NbCs$_3$Se$_4$ (space group Pnma, no. 62)
functional: HSE06
calculated band gap: 2.99 eV

ordered Mg$_{0.25}$Hg$_{0.75}$S (space group P-43m, no. 215)
functional: HSE06
calculated band gap: 1.37 eV

Y5W4Mo2O26 (space group P1)
functional: r2SCAN+U
calculated band gap: 2.53 eV

BiLa$_3$Se$_3$ (space group P2$_1$3, no. 198)
functional: HSE06
calculated band gap: 1.28 eV

tin(II) oxysulfate (space group P-42$_1$c, no. 114)
functional: DD-r2SCANH with spin-orbit coupling
calculated band gap: 5.78 eV

In$_8$Ag$_7$Cs$_{16}$BrCl$_{48}$ (space group I4/mmm, no. 139)
functional: HSEsol
calculated band gap: 2.42 eV

Ga$_3$HgMgAs$_3$Se$_2$ (space group Cm, no. 8)
functional: r2SCAN+rVV10
calculated band gap: 0.90 eV

PtRbCs$_3$Te (space group Pmc2$_1$, no. 26)
functional: r2SCAN+rVV10
calculated band gap: 1.94 eV

Hf$_2$ScLi$_7$N$_6$ (space group P-31m, no. 162)
functional: HSE06
calculated band gap: 2.76 eV

SnCaK$_2$O$_4$ (space group I-4, no. 82)
functional: HSE06
calculated band gap: 4.38 eV

SnCd$_3$Te$_5$ (space group P1, no. 1)
functional: r2SCAN+rVV10
calculated band gap: 0.91 eV

Al$_7$MnF$_{24}$ (space group P-1, no. 2)
functional: r2SCAN0
calculated band gap: 4.96 eV

Zn8Ge6IrNbO24 (space group P-1, No. 2)
functional: r2SCANh
calculated band gap: 2.16 eV

TiNi2Hg3 (space group Fd-3m)
functional: r2SCAN
calculated band gap: 0.00 eV

chalcopyrite cadmium silicon arsenide
functional: evGW0
calculated band gap: 1.60 eV
experimental value: band gap 1.6 eV (chalcopyrite, 298 K)

Al$_2$Ni$_8$Si (space group I4/mmm, no. 139)
functional: r2SCAN
calculated band gap: 0.00 eV

Hf$_4$CsO$_7$N (space group P4$_2$/m, no. 84)
functional: HSE06
calculated band gap: 4.90 eV

KNi4O8 (space group R-3m)
functional: r2SCAN
calculated band gap: 0.00 eV

Be2N2Yb (space group I4/mcm, tetragonal)
functional: HSE06
calculated band gap: 1.49 eV

MgF2 (space group Pnma)
functional: HSE06
calculated band gap: 9.27 eV
experimental value: MgF2 (P42/mnm): optical gap 11.8 eV (single crystal, approximate one-photon absorption edge)

InLiOF$_2$ (space group Pnma, no. 62)
functional: HSE06
calculated band gap: 4.61 eV

AlV2O5 (space group Cmcm)
functional: r2SCAN+rVV10
calculated band gap: 0.34 eV

Al$_3$SbTe$_3$ (space group Cm, no. 8)
functional: r2SCAN+rVV10
calculated band gap: 1.25 eV

vanadium(V) oxide (space group P4/n, no. 85)
functional: HSE06
calculated band gap: 2.41 eV
experimental value: V2O5 (Pmmn): band gap 2.17 eV (n-type, bulk oxide)